Calculated properties

## Tl2FBr (R-3m)
GGA-PBEsol results
elastic tensor component C13: 26.03 GPa
elastic tensor component C33: 33.00 GPa
elastic tensor component C44: 16.46 GPa
ν (Hill average): 0.380
polycrystalline longitudinal sound velocity: 2.245 km s⁻¹
polycrystalline transverse sound velocity: 0.988 km s⁻¹

## CrTiSi2C4 (P3m1)
GGA-PBEsol results
elastic tensor component C13: 121.7 GPa
elastic tensor component C33: 339.6 GPa
elastic tensor component C44: 21.88 GPa
highest spin magnetic moment among all atomic sites: 1.429 μ_B
ν (Hill average): 0.366

## LiAg3I4 (I-42m)
GGA-PBEsol results
elastic tensor component C13: 24.04 GPa
elastic tensor component C33: 30.45 GPa
elastic tensor component C44: 8.49 GPa
ν (Hill average): 0.398
polycrystalline longitudinal sound velocity: 2.540 km s⁻¹
polycrystalline transverse sound velocity: 1.048 km s⁻¹

## SrIn2S4 (I422)
GGA-PBEsol results
elastic tensor component C13: 16.39 GPa
elastic tensor component C33: 108.7 GPa
elastic tensor component C44: 15.67 GPa
ν (Hill average): 0.265
polycrystalline longitudinal sound velocity: 3.805 km s⁻¹
polycrystalline transverse sound velocity: 2.153 km s⁻¹

## FeRh4 (I4/m)
GGA-PBEsol results
remark: not the ground state
elastic tensor component C13: 195.0 GPa
elastic tensor component C33: 369.6 GPa
elastic tensor component C44: 180.6 GPa
highest Γ-point phonon frequency of the simulation cell: 235.2 cm-1
highest spin magnetic moment among all atomic sites: 2.781 μ_B
ν (Hill average): 0.270

## YGaO2S (P4mm)
GGA-PBEsol results
elastic tensor component C13: 57.87 GPa
elastic tensor component C33: 179.7 GPa
elastic tensor component C44: 40.43 GPa
ν (Hill average): 0.288
polycrystalline longitudinal sound velocity: 6.232 km s⁻¹
polycrystalline transverse sound velocity: 3.402 km s⁻¹

## YCuS2 (P3m1)
GGA-PBEsol results
elastic tensor component C13: 51.39 GPa
elastic tensor component C33: 154.1 GPa
elastic tensor component C44: 26.39 GPa
ν (Hill average): 0.306
polycrystalline longitudinal sound velocity: 5.396 km s⁻¹
polycrystalline transverse sound velocity: 2.851 km s⁻¹

## Cd4HgSeTe4 (I-4)
GGA-PBEsol results
elastic tensor component C13: 37.67 GPa
elastic tensor component C33: 54.70 GPa
elastic tensor component C44: 20.35 GPa
ν (Hill average): 0.351
polycrystalline longitudinal sound velocity: 3.161 km s⁻¹
polycrystalline transverse sound velocity: 1.516 km s⁻¹

## GaB4P4Sb (I-4)
r²SCAN results
elastic tensor component C13: 73.42 GPa
elastic tensor component C33: 261.1 GPa
elastic tensor component C44: 142.0 GPa
ν (Hill average): 0.157
empirically estimated Vickers hardness: 18.09 GPa
polycrystalline longitudinal sound velocity: 8.397 km s⁻¹

## CaB2ZrO6 (R-3c)
GGA-PBEsol results
elastic tensor component C13: 76.43 GPa
elastic tensor component C33: 149.1 GPa
elastic tensor component C44: 27.64 GPa
ν (Hill average): 0.331
polycrystalline longitudinal sound velocity: 6.990 km s⁻¹
polycrystalline transverse sound velocity: 3.516 km s⁻¹

## HfZrCdAg (P4mm)
GGA-PBEsol results
elastic tensor component C13: 98.95 GPa
elastic tensor component C33: 131.4 GPa
elastic tensor component C44: 71.51 GPa
direction-averaged ω_p: 4.062 eV
ω_p (basal plane): 3.986 eV
bare c-axis plasma frequency ω_p,c: 4.210 eV

## Al5P4As (I-4m2)
r²SCAN results
elastic tensor component C13: 65.05 GPa
elastic tensor component C33: 133.7 GPa
elastic tensor component C44: 65.58 GPa
ν (Hill average): 0.258
empirically estimated Vickers hardness: 7.662 GPa
polycrystalline longitudinal sound velocity: 7.671 km s⁻¹

## MoZnSb (I4mm)
GGA-PBEsol results
elastic tensor component C13: 98.99 GPa
elastic tensor component C33: 249.1 GPa
elastic tensor component C44: 119.9 GPa
direction-averaged ω_p: 3.308 eV
ω_p (basal plane): 3.529 eV
bare c-axis plasma frequency ω_p,c: 2.814 eV

## ordered Sc0.25In0.25Al0.5N (P-4m2)
GGA-PBEsol results
elastic tensor component C13: 141.3 GPa
elastic tensor component C33: 217.5 GPa
elastic tensor component C44: 89.44 GPa
ν (Hill average): 0.321
polycrystalline longitudinal sound velocity: 7.605 km s⁻¹
polycrystalline transverse sound velocity: 3.902 km s⁻¹

## Cs2CaH2F2 (I4/mmm)
BEEF-vdW results
elastic tensor component C13: 8.49 GPa
elastic tensor component C33: 27.93 GPa
elastic tensor component C44: 7.86 GPa
ν (Hill average): 0.248
polycrystalline longitudinal sound velocity: 3.287 km s⁻¹
polycrystalline transverse sound velocity: 1.903 km s⁻¹

## SnB2O3H2 (P31m)
rVV10 results
elastic tensor component C13: 12.54 GPa
elastic tensor component C33: 47.10 GPa
elastic tensor component C44: 19.82 GPa
ν (Hill average): 0.196